Simulation summary

According to r²SCAN, Na2HgSiS4 in I-4 has a ρ of 3.44 g/cm^3, an energy above the convex hull of competing phases of 27 meV per atom and a cohesive energy of 3.32 eV/atom. At the HSE06 level, orthorhombic La2Te2S in Cmc21, no. 36 shows a calculated energy gap of 1.86 eV. At the HSE06 level, tetragonal CaSnSe2 in I41/amd, no. 141 shows a calculated minimum direct band gap of 0.96 eV and a calculated SOC-corrected band gap of 0.85 eV. At the r²SCAN level, monoclinic BeSi4O9 in C2, no. 5 shows an average volume per atom of 11.9 Å³ per atom. According to HSE06, rhombohedral Mg3Ge2Se2 in R-3m, no. 166 has a calculated energy gap of 0.16 eV. According to r2SCAN+rVV10, orthorhombic Sc6Ge7Br in Cmcm, no. 63 has a formation energy per atom of -0.90 eV/atom. According to r²SCAN, monoclinic CsHfAsSe in P21/m, no. 11 has a shear modulus of 29 GPa and a modulus of elasticity of 72 GPa. At the r²SCAN level, the (210) surface of ZnS2 in Pa-3 shows a surface energy γ of 0.39 J m⁻². According to r²SCAN, monoclinic PbBiVO5 in C2/m, no. 12 has an average volume per atom of 15.2 Å³ per atom. According to the study of adsorption in HSE06 (starting from r2SCAN's structures), a (0001)-oriented trigonal TaNb2Ga2C2 surface in P-3m1, no. 164 has an E_ads of CO (HSE06) of -0.77 eV. According to r²SCAN, monoclinic lithium zirconium oxide in C2/c, no. 15 has an average volume per atom of 10.1 Å³ per atom. According to r²SCAN, trigonal Sr3IrO6 in P-31c, no. 163 has a net spin moment of 0.00 Bohr magnetons per atom.